Simulation summary

- trigonal LiAc3Ti2O9 (lithium actinium titanium oxide) (space group #164): r2SCAN shifted to the HSE06 gap RI (long-wavelength limit) 2.16, high-frequency dielectric constant 4.66, optical constant n at 589 nm 2.21, Δn(λ → ∞) 0.016, birefringence at a wavelength of 589 nm 0.018, Abbe value 33
- tetragonal KIF (space group #139): r2SCAN shifted to the HSE06 gap with spin–orbit coupling RI (long-wavelength limit) 1.88, high-frequency dielectric constant 3.52, optical constant n at 589 nm 1.97, Δn(λ → ∞) 0.626, birefringence at a wavelength of 589 nm 0.775, E_onset (direct absorption, α = 1/μm) 2.48 eV
- NaBaNbSe4 (space group P21/m): r2SCAN+rVV10 shifted to the HSE06 gap RI (long-wavelength limit) 2.49, high-frequency dielectric constant 6.22, optical constant n at 589 nm 2.81, Δn(λ → ∞) 0.100, birefringence at a wavelength of 589 nm 0.153, E_onset (direct absorption, α = 1/μm) 2.51 eV
- C6H14Ge3N2O6 (space group P21212): r2SCAN+rVV10 shifted to the HSE06 gap RI (long-wavelength limit) 1.63, high-frequency dielectric constant 2.67, optical constant n at 589 nm 1.65, Δn(λ → ∞) 0.019, birefringence at a wavelength of 589 nm 0.019, Abbe value 58
- orthorhombic Li2TlF5 (lithium thallium fluoride) (space group #63): r2SCAN shifted to the HSE06 gap RI (long-wavelength limit) 1.50, high-frequency dielectric constant 2.24, optical constant n at 589 nm 1.51, Δn(λ → ∞) 0.080, birefringence at a wavelength of 589 nm 0.088, Abbe value 42
- CoMn2O6 (space group P-31m): r2SCAN+U+rVV10 shifted to the HSE06 gap RI (long-wavelength limit) 2.61, high-frequency dielectric constant 6.82, optical constant n at 589 nm 2.84, Δn(λ → ∞) 0.565, birefringence at a wavelength of 589 nm 0.671, Abbe value 7.8
- cubic Cs2NaLuAt6 (space group #225): r2SCAN+rVV10 shifted to the HSE06 gap RI (long-wavelength limit) 2.05, high-frequency dielectric constant 4.21, optical constant n at 589 nm 2.16, Abbe value 13, E_onset (direct absorption, α = 1/μm) 3.73 eV, calculated energy difference ΔE (absorption onset minus band gap) 0.30 eV
- monoclinic Fr2RuO2F4 (space group #12): r2SCAN shifted to the HSE06 gap RI (long-wavelength limit) 1.82, high-frequency dielectric constant 3.32, optical constant n at 589 nm 1.87, Δn(λ → ∞) 0.494, birefringence at a wavelength of 589 nm 0.573, Abbe value 20